Relaxed structures from a DFT study of an O vacancy near the interface of amorphous SiO2 on β-Ga2O3(-201)

They can include metastable forms and reference structures, such as a clean host or a free molecule. Learned potentials proposed many of the starting structures, and made any amorphous part.

A reaction's end (Ga60HO155Si33, net moment 1 μB), relaxed in r2SCAN:
249
Lattice="10.5862 0 0 0.3246 10.5813 0 0 0 27.0751" pbc="T T T"
Ga 4.099 6.839 0.283
Ga 7.993 0.599 0.375
Ga 10.258 2.896 0.655
Ga 1.756 4.767 0.697
O 9.783 1.11 0.842
O 3.51 5.171 0.835
O 5.819 7.18 0.897
O 8.045 9.401 0.9
O 1.426 3.028 1.117
O 8.967 6.547 1.064
O 2.08 0.332 1.211
Ga 6.372 8.844 1.329
O 10.765 8.89 1.27
O 6.94 1.645 1.418
O 3.034 8.002 1.377
O 4.116 2.384 1.483
O 6.29 4.479 1.466
O 5.133 10.119 1.53
O 9.065 3.866 1.587
O 0.829 5.979 1.7
Ga 4.553 4.095 2.221
Ga 0.147 0.078 2.285
Ga 7.437 3.241 2.32
Ga 6.576 6.11 2.333
Ga 9.031 8.456 2.274
Ga 5.316 1.217 2.351
Ga 2.473 2.095 2.408
Ga 1.483 7.548 2.432
Ga 3.522 9.611 2.419
Ga 9.686 5.465 2.553
O 7.194 7.997 2.979
O 0.785 1.524 3.317
O 1.705 9.316 3.333
O 9.521 10.051 3.27
O 2.972 3.684 3.401
O 5.071 5.682 3.391
O 10.03 7.284 3.427
O 3.482 0.747 3.467
O 5.779 2.875 3.467
O 7.944 5.311 3.459
O 6.362 0.097 3.647
O 8.528 2.273 3.666
O 10.712 4.377 3.744
O 4.532 8.539 3.68
O 2.314 6.538 3.798
Ga 8.031 0.6 4.184
Ga 10.224 2.679 4.214
Ga 1.838 4.819 4.245
Ga 4.04 6.874 4.275
Ga 6.19 9.041 4.27
Ga 1.524 9.422 5.232
Ga 3.396 0.935 5.312
Ga 5.58 3.078 5.276
Ga 7.757 5.222 5.304
Ga 9.917 7.321 5.295
O 5.079 1.405 5.885
O 7.268 3.55 5.88
O 9.446 5.648 5.903
O 1.011 7.77 5.863
O 3.199 9.837 5.855
O 0.032 0.036 6.019
O 6.562 6.416 6.026
O 8.704 8.51 6
O 7.874 0.713 6.062
O 2.236 2.14 6.085
O 10.076 2.809 6.086
O 4.42 4.255 6.083
O 1.662 4.915 6.108
O 3.833 7.029 6.115
O 5.999 9.162 6.092
Ga 6.079 0.357 7.132
Ga 0.677 1.558 7.095
Ga 8.283 2.456 7.089
Ga 2.876 3.667 7.122
Ga 10.488 4.543 7.117
Ga 5.035 5.788 7.109
Ga 2.063 6.666 7.091
Ga 7.18 7.92 7.114
Ga 4.214 8.797 7.126
Ga 9.369 10.038 7.051
O 9.476 1.218 8.105
O 3.257 5.412 8.123
O 0.518 6.078 8.141
O 5.428 7.545 8.102
O 2.662 8.198 8.12
O 7.594 9.675 8.093
O 4.838 10.351 8.124
O 6.759 1.873 8.187
O 1.084 3.312 8.163
O 8.934 3.944 8.188
O 1.679 0.484 8.33
O 6.077 4.717 8.331
O 8.224 6.809 8.305
O 10.385 8.947 8.262
O 3.899 2.611 8.38
Ga 9.914 7.273 8.843
Ga 7.754 5.142 8.927
Ga 1.488 9.387 8.867
Ga 3.357 0.941 8.973
Ga 5.575 3.059 8.979
Ga 9.306 1.353 9.954
Ga 0.923 3.428 10.037
Ga 3.102 5.532 9.973
Ga 5.244 7.671 9.965
Ga 7.395 9.828 9.963
O 6.965 8.096 10.415
O 9.119 10.257 10.423
O 4.793 5.969 10.481
O 0.38 1.778 10.588
O 2.6 3.888 10.614
O 9.783 7.301 10.699
O 4.154 8.928 10.673
O 1.28 9.424 10.704
O 5.952 0.382 10.837
O 3.12 1.149 10.786
O 5.571 3.234 10.835
O 7.628 5.189 10.806
O 1.999 6.78 10.759
O 10.327 4.578 10.937
O 8.283 2.304 11.312
Ga 7.943 7.041 11.628
Ga 10.187 9.177 11.626
Ga 0.473 6.187 11.689
Ga 2.665 8.38 11.737
Ga 5.713 4.918 11.818
Ga 1.455 0.704 11.903
Ga 4.634 10.459 11.946
Ga 6.388 1.859 12.015
Ga 3.514 2.803 11.996
Ga 8.76 4.141 12.005
O 8.613 8.654 12.475
O 6.326 6.488 12.63
O 10.352 0.174 12.657
O 2.908 10.009 12.691
O 4.714 1.588 12.799
O 4.165 4.415 12.847
O 0.64 7.845 12.848
O 1.898 2.308 12.916
Ga 9.099 1.409 12.995
O 1.381 5.158 13.009
O 8.893 5.922 12.986
O 3.615 7.299 12.994
O 6.824 3.68 13.225
O 5.668 9.381 13.168
O 7.442 0.757 13.383
O 9.648 3.117 13.396
Ga 3.06 5.694 13.567
Ga 7.442 9.521 13.551
Ga 0.827 3.535 13.743
Ga 5.342 7.652 13.706
Si 8.327 6.555 14.455
Si 0.498 7.851 14.486
O 7.349 7.869 14.539
Si 6.72 3.901 14.889
O 0.779 9.362 14.96
H 4.802 0.749 15.085
O 1.647 6.852 15.056
O 9.727 7.159 15.072
O 7.593 5.278 15.195
O 4.833 7.23 15.395
O 9.27 0.541 15.53
O 0.827 4.156 15.467
O 7.424 2.588 15.591
O 3.23 5.164 15.556
Si 1.591 5.475 15.943
Si 0.483 10.525 16.042
O 1.207 1.194 16.183
Si 4.39 4.095 16.212
O 3.358 2.825 16.309
Si 8.061 1.312 16.359
Si 4.861 8.022 16.758
O 3.91 9.358 16.821
O 6.902 0.305 16.875
O 6.388 8.463 17.148
Si 2.204 2.065 17.172
O 1.048 5.919 17.37
O 0.486 9.709 17.429
O 8.903 1.764 17.651
O 4.685 4.584 17.761
O 4.264 7.121 17.986
Si 6.769 9.776 17.998
O 3.086 1.101 18.098
O 1.379 2.995 18.237
O 8.094 4.168 18.168
Si 3.83 10.151 18.244
Si 4.943 5.878 18.749
Si 0.25 6.287 18.732
O 9.211 6.421 18.687
Si 8.474 2.751 18.835
O 6.533 6.183 18.83
O 5.377 10.15 18.801
Si 1.004 9.278 18.901
O 8.004 9.512 19.024
Si 7.95 5.488 19.098
O 2.589 9.534 19.11
O 0.794 7.711 19.209
O 7.122 2.196 19.551
Si 0.695 3.462 19.649
O 0.624 5.08 19.727
O 9.78 2.857 19.774
O 10.562 10.108 19.851
O 4.339 5.79 20.255
Si 9.017 9.786 20.269
O 7.957 4.978 20.636
Si 6.976 1.554 21.044
O 1.464 3.028 20.982
O 8.126 0.442 21.116
O 5.523 0.88 21.274
O 9.116 8.54 21.303
O 3.344 10.265 21.715
Si 4.42 5.555 21.881
Si 7.343 4.349 22.006
O 7.374 2.731 22.072
O 5.774 4.709 22.135
Si 4.166 0.801 22.155
O 3.571 2.281 22.164
Si 2.359 3.317 22.293
O 3.055 4.776 22.297
O 0.899 8.777 22.526
Si 9.838 8.652 22.76
Si 2.18 9.767 22.801
O 4.529 6.85 22.864
O 8.3 4.913 23.17
O 1.202 0.576 23.269
O 9.3 10.006 23.492
O 9.327 7.348 23.577
O 4.57 0.498 23.691
O 1.474 3.085 23.662
O 3.07 9.177 24.011
Si 8.276 6.218 24.126
O 6.73 6.613 24.222
Si 5.219 7.157 24.34
Si 0.948 1.714 24.365
O 5.537 8.738 24.61
Si 4.415 9.871 24.633
O 9.96 1.592 24.741
Si 9.014 0.244 24.887
O 8.707 5.812 25.613
O 4.28 6.665 25.55
O 7.695 0.739 25.651
O 1.72 1.421 25.778
O 9.916 9.689 25.912
O 4.098 10.43 26.122
O 0.237 7.224 26.315
O 1.798 9.378 26.318
Si 2.275 0.16 26.656
O 10.701 4.633 26.716
Si 0.371 8.778 26.694
Si 9.782 6.042 26.773

A reaction's end (Ga60HO155Si33, net moment 1 μB), relaxed in r2SCAN:
249
Lattice="10.5862 0 0 0.3246 10.5813 0 0 0 27.0751" pbc="T T T"
Ga 4.102 6.863 0.322
Ga 8.005 0.605 0.384
Ga 10.28 2.892 0.629
Ga 1.774 4.772 0.671
O 9.798 1.109 0.829
O 3.53 5.175 0.822
O 5.84 7.188 0.887
O 8.064 9.401 0.882
O 8.973 6.532 1.031
O 1.444 3.037 1.104
O 2.074 0.329 1.228
Ga 6.39 8.853 1.319
O 10.764 8.887 1.252
O 6.953 1.655 1.411
O 6.311 4.483 1.44
O 3.044 8.014 1.394
O 4.129 2.388 1.466
O 5.146 10.124 1.51
O 9.088 3.864 1.56
O 0.85 5.99 1.665
Ga 4.575 4.099 2.201
Ga 0.172 0.086 2.275
Ga 5.328 1.224 2.336
Ga 7.459 3.252 2.3
Ga 6.606 6.113 2.305
Ga 9.049 8.472 2.265
Ga 2.49 2.109 2.401
Ga 1.483 7.554 2.429
Ga 3.543 9.618 2.421
Ga 9.714 5.467 2.516
O 7.223 8.004 2.964
O 0.81 1.536 3.304
O 1.724 9.322 3.322
O 9.541 10.066 3.25
O 5.799 2.886 3.447
O 3 3.691 3.388
O 7.974 5.317 3.427
O 5.097 5.69 3.365
O 10.068 7.294 3.397
O 3.51 0.754 3.454
O 6.38 0.107 3.628
O 8.548 2.292 3.648
O 0.151 4.393 3.719
O 4.561 8.549 3.673
O 2.334 6.544 3.785
Ga 8.05 0.616 4.157
Ga 10.248 2.694 4.186
Ga 1.864 4.824 4.229
Ga 4.065 6.879 4.249
Ga 6.224 9.047 4.254
Ga 1.575 9.425 5.214
Ga 3.448 0.942 5.297
Ga 5.617 3.095 5.254
Ga 7.798 5.239 5.268
Ga 9.961 7.332 5.267
O 5.122 1.425 5.881
O 7.304 3.573 5.861
O 9.484 5.665 5.883
O 1.049 7.781 5.858
O 3.245 9.848 5.85
O 0.09 0.049 5.985
O 7.916 0.735 6.037
O 6.607 6.434 6.003
O 8.751 8.539 5.956
O 2.296 2.154 6.069
O 10.128 2.823 6.058
O 4.452 4.268 6.059
O 1.7 4.919 6.092
O 3.869 7.04 6.095
O 6.037 9.187 6.078
Ga 8.335 2.469 7.046
Ga 9.428 10.05 7
Ga 6.127 0.382 7.121
Ga 0.744 1.561 7.053
Ga 2.93 3.671 7.111
Ga 10.545 4.551 7.086
Ga 5.068 5.805 7.069
Ga 2.107 6.673 7.069
Ga 7.226 7.956 7.068
Ga 4.263 8.815 7.114
O 9.552 1.216 8.041
O 8.986 3.961 8.147
O 3.291 5.415 8.108
O 0.568 6.083 8.127
O 5.477 7.559 8.078
O 2.722 8.196 8.118
O 7.653 9.703 8.07
O 4.896 10.361 8.135
O 6.823 1.889 8.179
O 1.143 3.312 8.152
O 1.745 0.505 8.324
O 6.096 4.737 8.293
O 8.283 6.878 8.254
O 10.443 8.986 8.251
O 3.952 2.63 8.407
Ga 7.789 5.196 8.773
Ga 9.982 7.302 8.805
Ga 1.559 9.403 8.847
Ga 3.42 0.954 8.995
Ga 5.642 3.077 8.973
Ga 9.435 1.312 9.863
Ga 3.11 5.537 9.949
Ga 5.284 7.698 9.927
Ga 7.439 9.869 9.927
Ga 1.021 3.388 10.021
O 6.996 8.146 10.414
O 9.165 10.27 10.441
O 4.801 5.999 10.455
O 0.475 1.739 10.59
O 7.682 5.296 10.644
O 2.669 3.888 10.66
O 9.858 7.323 10.668
O 4.207 8.93 10.696
O 1.358 9.438 10.693
O 5.987 0.397 10.837
O 3.173 1.155 10.825
O 5.71 3.278 10.85
O 2.023 6.758 10.783
O 10.419 4.514 10.977
O 8.457 2.288 11.229
Ga 8.005 7.063 11.552
Ga 10.256 9.151 11.58
Ga 8.713 4.157 11.687
Ga 0.493 6.167 11.726
Ga 2.723 8.348 11.748
Ga 5.667 4.966 11.772
Ga 1.526 0.656 11.894
Ga 6.414 1.853 12.007
Ga 4.697 10.436 11.977
Ga 3.515 2.799 12.079
O 8.702 8.626 12.494
O 6.426 6.429 12.605
O 10.429 0.135 12.666
O 2.978 9.983 12.716
Ga 9.143 1.344 12.808
O 4.761 1.597 12.826
O 0.78 7.874 12.823
O 4.236 4.402 12.926
O 9.067 5.952 12.85
O 1.868 2.311 12.976
O 3.705 7.25 12.987
O 7.248 3.632 13.059
O 1.428 5.147 13.074
O 5.745 9.341 13.215
O 7.504 0.737 13.316
Ga 3.109 5.691 13.65
Ga 7.523 9.483 13.564
O 9.566 3.009 13.744
Ga 5.443 7.584 13.72
Ga 0.848 3.549 13.838
Si 8.542 6.545 14.352
Si 0.64 7.917 14.449
Si 8.109 3.606 14.46
O 7.422 7.727 14.529
O 9.856 7.252 14.998
O 0.9 9.412 14.956
O 8.186 5.101 15.083
O 1.727 6.893 15.092
O 4.806 7.198 15.388
O 7.67 2.487 15.54
O 0.634 4.28 15.502
O 9.126 0.207 15.714
O 3.072 5.127 15.787
H 5.216 3.77 15.914
Si 1.457 5.556 16.011
Si 0.386 10.338 16.164
O 0.943 1.093 16.432
Si 8.03 1.175 16.443
O 2.967 2.749 16.544
Si 3.964 4.006 16.623
Si 4.78 7.994 16.753
O 3.823 9.335 16.85
O 6.715 0.359 16.924
O 6.299 8.459 17.157
Si 1.919 1.923 17.44
O 0.867 6.021 17.416
O 0.444 9.374 17.449
O 8.81 1.658 17.764
O 4.143 7.093 17.962
Si 6.644 9.772 18.025
O 8.034 4.11 18.171
O 4.212 4.51 18.151
O 2.868 0.968 18.303
Si 3.705 10.033 18.324
O 1.118 2.869 18.471
O 8.995 6.436 18.656
O 6.331 6.04 18.755
Si 10.612 6.272 18.782
Si 8.322 2.696 18.888
Si 4.724 5.896 18.863
O 5.257 10.079 18.861
Si 0.903 9.131 18.984
O 7.909 9.53 19.018
Si 7.78 5.44 19.067
O 2.501 9.316 19.168
O 0.593 7.619 19.429
O 6.924 2.202 19.55
O 0.334 5.033 19.746
Si 0.43 3.429 19.832
O 10.476 10.109 19.81
O 9.533 2.794 19.948
Si 8.927 9.816 20.26
O 4.213 6.009 20.387
O 7.782 4.987 20.618
O 8.031 0.484 21.086
Si 6.846 1.566 21.053
O 1.208 3.124 21.185
O 5.412 0.869 21.29
O 9.024 8.584 21.307
O 3.233 10.309 21.699
Si 7.208 4.373 22.011
Si 4.312 5.636 21.975
Si 4.037 0.858 22.14
O 3.451 2.344 22.069
O 7.228 2.753 22.075
O 5.646 4.745 22.171
Si 2.261 3.377 22.378
O 2.952 4.837 22.37
O 0.822 8.82 22.522
Si 9.761 8.687 22.758
Si 2.099 9.806 22.812
O 4.464 6.918 22.944
O 8.193 4.952 23.14
O 1.135 0.619 23.291
O 9.226 10.044 23.482
O 9.269 7.371 23.564
O 4.417 0.606 23.691
O 1.48 3.111 23.793
O 3.011 9.219 24.006
Si 8.226 6.239 24.124
O 6.696 6.677 24.276
Si 0.896 1.73 24.42
Si 5.194 7.244 24.385
O 5.506 8.836 24.566
Si 4.351 9.935 24.621
O 9.899 1.628 24.754
Si 8.975 0.261 24.889
O 8.708 5.781 25.578
O 4.255 6.77 25.591
O 7.659 0.724 25.667
O 1.642 1.401 25.829
O 9.94 9.707 25.873
O 4.068 10.466 26.123
O 10.798 7.229 26.273
O 1.806 9.35 26.336
Si 2.248 0.149 26.678
O 10.719 4.633 26.685
Si 9.781 6.03 26.74
Si 0.361 8.773 26.677

A reaction's end (Ga60HO155Si33, net moment 1 μB), relaxed in HSE06:
249
Lattice="10.5862 0 0 0.3246 10.5813 0 0 0 27.0751" pbc="T T T"
Ga 4.108 6.84 0.287
Ga 7.995 0.608 0.37
Ga 10.257 2.912 0.672
Ga 1.753 4.779 0.703
O 9.776 1.13 0.847
O 3.505 5.181 0.836
O 5.818 7.19 0.914
O 8.043 9.416 0.909
O 1.425 3.039 1.115
O 8.972 6.559 1.067
O 2.082 0.338 1.206
Ga 6.375 8.852 1.337
O 10.767 8.904 1.275
O 6.94 1.653 1.412
O 3.04 8.009 1.377
O 4.115 2.394 1.494
O 6.286 4.49 1.481
O 5.137 10.125 1.54
O 9.062 3.881 1.597
O 0.827 5.994 1.702
Ga 4.549 4.104 2.224
Ga 0.141 0.091 2.284
Ga 5.317 1.228 2.346
Ga 7.433 3.245 2.313
Ga 6.569 6.119 2.346
Ga 9.029 8.473 2.283
Ga 2.471 2.108 2.409
Ga 1.492 7.559 2.427
Ga 3.521 9.623 2.417
Ga 9.681 5.483 2.558
O 7.189 8.019 2.983
O 0.777 1.541 3.306
O 1.703 9.324 3.333
O 9.518 10.068 3.268
O 2.963 3.7 3.394
O 5.062 5.696 3.392
O 10.02 7.299 3.431
O 3.47 0.757 3.468
O 5.778 2.882 3.469
O 7.941 5.338 3.466
O 6.362 0.112 3.648
O 8.526 2.283 3.664
O 10.711 4.389 3.743
O 4.529 8.55 3.682
O 2.313 6.547 3.796
Ga 8.028 0.613 4.183
Ga 10.219 2.693 4.209
Ga 1.834 4.833 4.243
Ga 4.035 6.888 4.275
Ga 6.181 9.062 4.268
Ga 1.531 9.422 5.233
Ga 3.401 0.936 5.313
Ga 5.588 3.077 5.278
Ga 7.762 5.227 5.308
Ga 9.921 7.324 5.298
O 5.084 1.405 5.881
O 7.274 3.553 5.874
O 9.452 5.652 5.899
O 1.016 7.773 5.858
O 3.205 9.839 5.851
O 0.043 0.033 6.028
O 6.571 6.413 6.041
O 8.715 8.509 6.015
O 7.884 0.715 6.06
O 2.248 2.138 6.097
O 10.084 2.809 6.081
O 4.431 4.251 6.093
O 1.671 4.916 6.106
O 3.839 7.029 6.116
O 6.007 9.163 6.09
Ga 6.081 0.361 7.135
Ga 0.682 1.56 7.092
Ga 8.287 2.46 7.087
Ga 2.883 3.67 7.121
Ga 10.493 4.547 7.115
Ga 5.041 5.79 7.109
Ga 2.067 6.669 7.09
Ga 7.184 7.925 7.115
Ga 4.218 8.802 7.128
Ga 9.374 10.041 7.05
O 9.476 1.225 8.105
O 3.259 5.417 8.124
O 0.518 6.088 8.129
O 5.429 7.551 8.103
O 2.661 8.207 8.11
O 7.593 9.682 8.095
O 4.833 10.361 8.115
O 6.756 1.882 8.172
O 1.085 3.318 8.162
O 8.934 3.955 8.173
O 1.679 0.487 8.333
O 6.082 4.722 8.335
O 8.23 6.815 8.308
O 10.388 8.952 8.266
O 3.903 2.617 8.386
Ga 9.919 7.277 8.842
Ga 7.758 5.148 8.922
Ga 1.49 9.391 8.866
Ga 3.356 0.949 8.968
Ga 5.581 3.065 8.977
Ga 9.322 1.343 9.953
Ga 0.936 3.423 10.033
Ga 3.117 5.526 9.975
Ga 5.258 7.663 9.966
Ga 7.408 9.821 9.966
O 6.976 8.09 10.413
O 9.129 10.252 10.422
O 4.804 5.964 10.483
O 0.389 1.777 10.585
O 2.61 3.884 10.612
O 9.799 7.294 10.698
O 4.172 8.916 10.68
O 1.289 9.408 10.703
O 5.969 0.373 10.843
O 3.124 1.144 10.781
O 5.598 3.235 10.832
O 7.648 5.188 10.801
O 2.021 6.771 10.771
O 10.35 4.577 10.937
O 8.298 2.301 11.306
Ga 7.95 7.034 11.628
Ga 10.198 9.171 11.627
Ga 0.49 6.189 11.686
Ga 2.685 8.376 11.736
Ga 5.718 4.91 11.825
Ga 1.464 0.701 11.903
Ga 4.643 10.454 11.942
Ga 6.392 1.856 12.014
Ga 3.513 2.797 12.001
Ga 8.782 4.141 11.985
O 8.619 8.649 12.463
O 10.357 0.177 12.644
O 6.331 6.483 12.628
O 2.917 10.007 12.678
O 4.716 1.584 12.782
O 4.163 4.412 12.839
O 1.898 2.309 12.912
O 0.637 7.84 12.856
Ga 9.102 1.412 12.973
O 1.386 5.159 13.014
O 8.889 5.913 12.982
O 3.621 7.294 13.008
O 6.81 3.668 13.238
O 5.675 9.374 13.167
O 7.456 0.748 13.372
O 9.656 3.115 13.378
Ga 7.448 9.515 13.534
Ga 3.065 5.689 13.567
Ga 0.828 3.537 13.739
Ga 5.351 7.649 13.712
Si 8.324 6.545 14.447
Si 0.49 7.842 14.491
O 7.359 7.865 14.526
Si 6.719 3.893 14.893
O 0.759 9.354 14.971
H 4.743 0.695 15.145
O 1.64 6.847 15.063
O 9.723 7.143 15.067
O 7.587 5.272 15.189
O 4.85 7.238 15.407
O 0.839 4.15 15.461
O 9.274 0.544 15.56
O 7.419 2.583 15.602
O 3.233 5.163 15.557
Si 1.593 5.469 15.942
Si 0.484 10.52 16.056
O 1.216 1.181 16.197
Si 4.395 4.098 16.22
O 3.364 2.832 16.327
Si 8.065 1.317 16.379
Si 4.879 8.019 16.772
O 3.919 9.344 16.839
O 6.909 0.311 16.902
Si 2.215 2.055 17.18
O 6.402 8.47 17.157
O 1.046 5.903 17.369
O 0.498 9.703 17.437
O 8.902 1.777 17.667
O 4.703 4.591 17.763
O 4.293 7.119 18.003
Si 6.774 9.777 18.014
O 3.106 1.091 18.093
O 8.107 4.172 18.195
O 1.394 2.976 18.25
Si 3.838 10.142 18.255
Si 0.267 6.277 18.737
O 9.23 6.413 18.717
Si 4.964 5.873 18.761
O 5.381 10.14 18.814
Si 8.487 2.756 18.857
O 6.551 6.176 18.855
Si 1.011 9.27 18.907
O 8.002 9.511 19.044
Si 7.967 5.486 19.127
O 2.591 9.541 19.12
O 0.818 7.701 19.201
O 7.142 2.202 19.58
Si 0.715 3.457 19.656
O 0.652 5.072 19.726
O 9.8 2.858 19.783
O 10.561 10.088 19.853
O 4.36 5.778 20.266
Si 9.02 9.779 20.282
O 7.972 4.971 20.66
O 1.482 3.029 20.988
O 8.136 0.436 21.131
Si 6.992 1.552 21.066
O 5.538 0.881 21.29
O 9.123 8.538 21.317
O 3.362 10.258 21.724
Si 4.438 5.546 21.89
Si 7.356 4.342 22.026
O 7.387 2.726 22.096
O 5.789 4.702 22.148
Si 4.179 0.795 22.165
O 3.579 2.271 22.172
Si 2.374 3.313 22.299
O 3.074 4.767 22.305
O 0.911 8.778 22.53
Si 9.853 8.645 22.767
Si 2.193 9.765 22.803
O 4.545 6.839 22.872
O 8.309 4.907 23.19
O 1.218 0.576 23.264
O 9.312 9.99 23.506
O 9.348 7.336 23.576
O 4.58 0.493 23.699
O 1.486 3.081 23.663
O 3.075 9.176 24.015
Si 8.291 6.219 24.133
O 6.75 6.628 24.22
Si 5.234 7.154 24.344
Si 0.959 1.71 24.359
O 5.537 8.735 24.615
Si 4.419 9.867 24.636
O 9.972 1.585 24.727
Si 9.023 0.246 24.887
O 7.708 0.749 25.646
O 8.715 5.824 25.622
O 4.306 6.659 25.557
O 1.725 1.416 25.772
O 9.919 9.705 25.928
O 4.097 10.427 26.122
O 0.236 7.238 26.323
O 1.797 9.382 26.321
Si 2.276 0.161 26.654
O 10.7 4.646 26.729
Si 0.371 8.788 26.702
Si 9.787 6.054 26.784
